At the DFT-r2SCAN level, the (010) surface of orthorhombic PbBi$_{16}$Mg$_{7}$O$_{48}$ in Fmmm shows a specific surface energy of 0.9 J/m2.